DFT results

We ran r²SCAN+rVV10 on Sn3SiC2 [P3m1, No. 156] (+2.4% biaxial strain in the (0001) plane) and found that its out-of-plane strain normal to (0001) is -0.077 %.

When Hf2Zr2TiN5 [R-3m] (-1% biaxial strain in the (0001) plane) is calculated with DFT-PBEsol, the out-of-plane strain normal to (0001) is 0.817 %.

When SnGe6Pb [P3m1, No. 156] (+2.25% biaxial strain in the (0001) plane) is calculated with DFT (LDA), the out-of-plane strain normal to (0001) is -1.235 %.

We ran DFT-PBEsol on CdZn4S5 [R3m] (-2.4% biaxial strain in the (0001) plane) and found that its out-of-plane strain normal to (0001) is 1.658 %.

When Cd4S2SeTe [R3m, No. 160] (-2% biaxial strain in the (0001) plane) is calculated with DFT-PBEsol, the out-of-plane strain normal to (0001) is 1.808 %.

When Sn2GeSi7 [R3m] (+1.5% biaxial strain in the (0001) plane) is calculated with DFT (r2SCAN), the out-of-plane strain normal to (0001) is -0.585 %.

When SnSi3C2Ge2 [P3m1, No. 156] (-2% biaxial strain in the (0001) plane) is calculated with DFT (LDA), the out-of-plane strain normal to (0001) is 0.873 %.

We ran rev-vdW-DF2 on Mo2SSe3 [P3m1] (+3% biaxial strain in the (0001) plane) and found that its out-of-plane strain normal to (0001) is -1.347 %.

When Ni2AgIn intermetallic [P-6m2, No. 187] (-1.5% biaxial strain in the (0001) plane) is calculated with DFT-PBEsol, the out-of-plane strain normal to (0001) is 1.291 %.

When Hf2InC MAX phase (+4.5% biaxial strain in the (0001) plane) is calculated with DFT-PBE, the out-of-plane strain normal to (0001) is -2.214 %.

When Hf2PtNiSn2 intermetallic [R3m, No. 160] (+0.75% biaxial strain in the (0001) plane) is calculated with DFT-PBEsol, the out-of-plane strain normal to (0001) is -0.543 %.

We ran DFT-PBE on LiCuS (lithium copper sulfide) [P6_3/mmc, No. 194] (+3% biaxial strain in the (0001) plane) and found that its out-of-plane strain normal to (0001) is -2.901 %.

We ran DFT-PBE on WMo7N8 (tungsten molybdenum nitride) [P3m1, No. 156] (-1.5% biaxial strain in the (0001) plane) and found that its out-of-plane strain normal to (0001) is 0.922 %.

We ran DFT-PBEsol on Ti2HfCN2 [P3m1] (+1.2% biaxial strain in the (0001) plane) and found that its out-of-plane strain normal to (0001) is -0.744 %.

When TiMoN2 (titanium molybdenum nitride) [P-6, No. 174] (+4.5% biaxial strain in the (0001) plane) is calculated with DFT-PBEsol, the out-of-plane strain normal to (0001) is -1.554 %.

We ran DFT (r2SCAN) on ScCu2InO4 (scandium copper indium oxide) [P-3m1, No. 164] (+1.5% biaxial strain in the (0001) plane) and found that its out-of-plane strain normal to (0001) is -0.863 %.

When PdNi [R-3m] (+1.5% biaxial strain in the (0001) plane) is calculated with DFT-PBEsol, the out-of-plane strain normal to (0001) is -1.098 %.

When NbSeTe [P3m1, No. 156] (-1.2% biaxial strain in the (0001) plane) is calculated with PBE+D3(BJ), the out-of-plane strain normal to (0001) is 0.665 %.

When BiRuO3 [R3c] (+1.6% biaxial strain in the (0001) plane) is calculated with DFT-PBE, the out-of-plane strain normal to (0001) is -1.956 %.

We ran DFT-PBE on GaVC2 [P3m1] (-1% biaxial strain in the (0001) plane) and found that its out-of-plane strain normal to (0001) is 0.819 %.

We ran DFT-PBE on Ge2SiN4 [R3m] (-0.75% biaxial strain in the (0001) plane) and found that its out-of-plane strain normal to (0001) is 0.201 %.

We ran DFT (r2SCAN) on MgCdGeSiO6 [R3, No. 146] (+1.5% biaxial strain in the (0001) plane) and found that its out-of-plane strain normal to (0001) is -0.957 %.

When InGaAlSb3 (indium gallium aluminum antimonide) [P3m1, No. 156] (+0.5% biaxial strain in the (0001) plane) is calculated with DFT-PBE, the out-of-plane strain normal to (0001) is -0.255 %.

We ran DFT-PBE on K2RuCl3Br3 [R3m] (+2% biaxial strain in the (0001) plane) and found that its out-of-plane strain normal to (0001) is -1.407 %.

When Cd4SSe2Te [P3m1, No. 156] (-1% biaxial strain in the (0001) plane) is calculated with DFT (r2SCAN), the out-of-plane strain normal to (0001) is 0.901 %.

We ran DFT (r2SCAN) on Hg4SSe3 [P3m1, No. 156] (+2.4% biaxial strain in the (0001) plane) and found that its out-of-plane strain normal to (0001) is -2.060 %.

When O3-NaRhO2 (+3% biaxial strain in the (0001) plane) is calculated with DFT-PBEsol, the out-of-plane strain normal to (0001) is -2.564 %.

We ran DFT-PBE on SiC [P3m1, No. 156] (-1.5% biaxial strain in the (0001) plane) and found that its out-of-plane strain normal to (0001) is 0.294 %.

We ran DFT-PBE on ZnSiAsSb [R3m, No. 160] (+0.5% biaxial strain in the (0001) plane) and found that its out-of-plane strain normal to (0001) is -0.294 %.

When SiC2 [P-3m1, No. 164] (-1% biaxial strain in the (0001) plane) is calculated with DFT-PBEsol, the out-of-plane strain normal to (0001) is 0.261 %.

We ran PBE+D3(BJ) on Sb2Se2Te [R3m, No. 160] (-1% biaxial strain in the (0001) plane) and found that its out-of-plane strain normal to (0001) is 1.093 %.

We ran DFT-PBE on CdHgSTe [R3m, No. 160] (+1.5% biaxial strain in the (0001) plane) and found that its out-of-plane strain normal to (0001) is -1.158 %.